First-principles data

Task: estimate the r²SCAN with a full core hole result for an O atom (neighbours Ga at 1.84 Å (which has 4 O), Zn at 2.05 Å (4 O), Zn at 2.05 Å (4 O), Zn at 2.09 Å (4 O)) in gallium zinc oxide (amorphous, 1 Ga per 2 Zn) (defect-free quenched configuration #5, spectral broadening 1 eV, measured ZnO peak used as the energy calibration standard) (remark: such values missed their lab check; a learned potential made the glass).
Answer: O K-edge onset energy (σ = 0.25 Mb) 532.56 eV, O K-edge absorption centroid position in the 528–548 eV window 538.42 eV and O K-edge absorption peak energy (single peak) 535.9 eV

Task: estimate the LAK with a full core hole on r²SCAN geometries result for an O atom (of a hydroxyl; neighbours Ga at 1.98 Å (which has 5 O), In at 2.03 Å (4 O); H at 0.990 Å; 0.99 Å from the defect) at interstitial H (charge +1; as a hydroxyl; nearest metals In at 2.4 Å, Ga at 2.4 Å, Ga at 2.5 Å, In at 2.6 Å and In at 3.8 Å) in indium gallium oxide (amorphous, 1 In per 1 Ga) (broadening width 1 eV, energies corrected to reproduce the experimental peak in ZnO) (remark: such values missed their lab check; a learned potential made the glass).
Answer: O K-edge onset energy (σ = 0.25 Mb) 532.39 eV, O K-edge absorption centroid position in the 528–548 eV window 539.78 eV, O K-edge XAS peak position (1st of 3 peaks) 538.6 eV, photon energy of O K-edge absorption peak 2 of 3 542.3 eV and energy of the 3rd of 3 peaks in the O K-edge XAS spectrum 544.7 eV